DFT results

formula; case; method; remark; result
p(2×2) asymmetric-dimer phase of bare Si(100); "band of the scissor of CH2 bonded to C and N (mixed with the antisymmetric deformation of CH3 bonded to C; antisymmetric deformation of CH3 bonded to N; 2 modes per cell) at the reacting site after the step Hf(NEtMe)4 → Hf(NEtMe)3* + NEtMe*, 1.2 nm² per periodic cell"; r2SCAN+rVV10; "not checked against measurements; the product may have lower forms"; IIR per cell (E ⊥ surface) 0.5 km/mol
AlN(10-10) passivated with one OH group on every outermost Al and one H atom on every outermost N; "band of the bend of NH bonded to three Al (the higher in wavenumber of 2 such; one mode per cell) at the reacting site after the step O-H* + HfCl4 → O-HfCl3* + HCl, 0.9 nm² per periodic cell"; GGA-PBEsol; "not checked against measurements; the product may have lower forms"; IIR per cell (E ⊥ surface) 0.0 km/mol
α-cristobalite SiO2(101) with 4.9 single silanols per nm²; band of the torsion of OH bonded to Si (one mode per cell) at the reacting site after the step O-H* + Hf(MeCp)2Me(OMe) → O-Hf(MeCp)Me(OMe)* + MeCpH, 1.6 nm² cell; rev-vdW-DF2; "not checked against measurements; the product may have lower forms"; IIR per cell (E ⊥ surface) 6.3 km/mol
hydroxylated monoclinic HfO2(-111) slab carrying 2.3 bridging and 2.3 terminal OH groups per square nanometer; band of the Hf-O stretch of OH bonded to two Hf (one mode per cell) at the reacting site after the step O-MoF5* + H2O → O-MoF4(OH)* + HF (earlier: MoF6 binds at O-H and loses F as HF), 1.3 nm² per periodic cell; GGA-PBEsol; "not checked against measurements; other bonds also changed, which the equation doesn't show; the product may have lower forms; less sure, as it couples to atoms that were held"; IIR per cell (E ⊥ surface) 0.6 km/mol
amorphous InGaZnO4 with a surface OH density of 6.9 nm⁻²; "band of the rock of CH3 bonded to Ga (mixed with the Ga-O stretch of OH bonded to Ga; the lower in wavenumber of 2 such; 2 modes per cell) at the reacting site before the step O-GaMe2* + H2O → O-GaMe(OH)* + CH4 (earlier: GaMe3 binds at O-H and loses Me as CH4), 1.2 nm² per periodic cell"; r2SCAN+rVV10; "not checked against measurements; one small patch, and a learned potential made the glass"; IIR per cell (E ⊥ surface) 4.7 km/mol
β-Si3N4(0001) with NH2 and NH coverages of 6.0 and 6.0 nm⁻²; "band of the bend of NH bonded to two Si (the 3rd highest in wavenumber of 3 such; one mode per cell) at the reacting site after the step N-HfCl3* + NH3 → N-HfCl2(NH2)* + HCl (earlier: HfCl4 binds at N-H and loses Cl as HCl), 1.5 nm² per periodic cell"; r2SCAN+rVV10; "not checked against measurements; the product may have lower forms; less sure, as it couples to atoms that were held"; IIR per cell (E ⊥ surface) 5.1 km/mol
bare Ru(0001); "band of the symmetric Ru-Si stretch of Si bonded to two C and three Ru (mixed with the motion of the slab's own bonds; one mode per cell) at the reacting site after the step SiMe3* → SiMe2* + Me* (earlier: SiMe3(NMe2) dissociates at its bond to NMe2), 1.0 nm² cell"; r2SCAN+rVV10; "not checked against measurements; the product may have lower forms"; IIR per cell (E ⊥ surface) 1.6 km/mol
Si0.5Ge0.5(100) surface with OH on the dimer Si and H on the dimer Ge, in a zigzag pattern along each row; "band of the skeletal bend at Si bonded to three C and O (mixed with the motion of the slab's own bonds; one mode per cell) at the reacting site after the step O-H* + SiMe3(NMe2) → O-SiMe3* + HNMe2, 1.2 nm² per periodic cell"; r2SCAN+rVV10; "not checked against measurements; one random arrangement of the alloy; the product may have lower forms"; IIR per cell (E ⊥ surface) 3.0 km/mol
otherwise H-covered Ge(110); band of the scissor of BH2 bonded to two Ge (one mode per cell) at the reacting site after the step B2H6(g) → BH3* + BH3(g) (at two bonded surface atoms (bare Ge and bare Ge)), 1.4 nm² cell; GGA-PBEsol; "not checked against measurements; the product may have lower forms"; IIR per cell (E ⊥ surface) 18 km/mol
clean (111) surface of aluminum; "band of the antisymmetric C-H stretch of CH3 bonded to Si (the lower in wavenumber of 2 such; 4 modes per cell) at the reacting site after the step SiMe3(NMe2) → SiMe3* + NMe2*, 1.1 nm² per periodic cell"; rev-vdW-DF2; "not checked against measurements; the product may have lower forms"; IIR per cell (E ⊥ surface) 17 km/mol
hydroxylated α-Al2O3(1-102) slab bearing 4.1 terminal and 4.1 bridged OH per square nanometer of surface; "band of the O-H stretch of hydrogen-bonded OH bonded to three Al (the 2nd highest in wavenumber of 3 such; one mode per cell) at the reacting site after the step O-H* + SiMe3(NMe2) → O-SiMe3* + HNMe2, 1.2 nm² per periodic cell"; GGA-PBEsol; "not checked against measurements; the product may have lower forms"; IIR per cell (E ⊥ surface) 110 km/mol
clean (110) surface of molybdenum; band of the symmetric Mo-O stretch of OH bonded to three Mo (one mode per cell) at the reacting site after the step H2O → OH* + H* (H2O dissociates at a bond to H), 1.1 nm² per periodic cell; r2SCAN+rVV10; "not checked against measurements; the product may have lower forms"; IIR per cell (E ⊥ surface) 0.5 km/mol
hydroxylated bixbyite-type Y2O3(111) (3.1 bridging OH nm⁻²); band of the symmetric C-H stretch of CH3 bonded to Si (3 modes per cell) at the reacting site after the step O-H* + SiMe3(NMe2) → O-SiMe3* + HNMe2, 1.9 nm² per periodic cell; GGA-PBEsol; "not checked against measurements; the product may have lower forms; rough, from few k-points"; IR intensity per cell summed over both in-plane directions 30 km/mol